| formula | symmetry | system | method | remark | result |
|---|---|---|---|---|---|
| wurtzite AlN | - | beryllium-silicon pair (Be_{Al}–Si_{Al}), Q = +1, S = 1/2, point group ~Cs | hybrid DFT (HSE06) | - | summed spin population Σρ(Al) 0.01 electrons; summed spin population Σρ(Be) 0.01 electrons; summed spin population Σρ(N) 0.98 electrons; summed spin population Σρ(Si) 0.00 electrons |
| sphalerite-type CdTe | - | aluminum interstitial | DD-RSH-CAM | the guest may have taken a host atom's site | shortest Al–Te bond length, q = +2 2.64 Å; shortest Al–Cd bond length, q = +1 2.63 Å |
| H-terminated Ge(111) (one H per top Ge atom) with 1.6 H per nm² additionally adsorbed | - | in-plane supercell area: 1.25 nm2 | r2SCAN+rVV10 | a rebuilt layer, which a real surface needn't reach | number of back bonds broken in the simulation cell 1 |
| Pb | Fm-3m | cleavage on the (100) plane, cut between atomic planes 2.50 Å apart | DFT (r2SCAN) | - | dangling-bond density of the as-cut surface 32.1 per nm²; longitudinal stiffness coefficient C_nnnn along the plane normal n 52 GPa |
| SiI2/TaSi2(10-12) (Si-terminated, Si precoverage 15.7 nm⁻²) | - | periodic surface cell of 1.53 square nanometres | rev-vdW-DF2 | this method missed its lab check on clean surfaces; the surface itself rearranges; the layer rearranges into a lower form than its reference; the layer is metastable | chemisorption or physisorption energy (negative if bound) -2.46 eV |
| α-SnO | P4/nmm | fluorine-nitrogen pair (F_{O}–N_{O}), charge state 0 | DFT (r2SCAN) | - | net atomic charge from Bader analysis for one O atom 4.2 Å from the center of the defect -1.32 e; average net Bader charge of 2 oxygen atoms at a distance of 4.8 Å from the defect centre -1.32 e; average net Bader charge of 2 oxygen atoms at a distance of 4.9 Å from the defect centre -1.31 e |
| oxygen vacancy near the HfO2/Ge(001) interface | - | 2.4 Å into the amorphous HfO2 from interface 1, the upper (001) face of Ge against HfO2, total charge +1, reaction: H in the O vacancy → the vacancy + H on a nearby anion | hybrid DFT (HSE06) | one path at one site in one model; the vacancy has moved by the end; not checked against measurements | reaction energy -0.58 eV |
| H* release from Mo((CH3)3CN)2(N(CH3)2)2* to form Mo((CH3)3CN)2(CH3NCH2)(N(CH3)2)* on Mo(110) bearing a coadsorbed Si layer of 14.3 atoms per nm² | - | periodic surface cell of 1.75 square nanometres | rev-vdW-DF2 | this method missed its lab check on clean surfaces' barriers; the clean surface's cell may differ in width | ΔETS relative to the clean surface (gas-phase reference for both) 3.84 eV |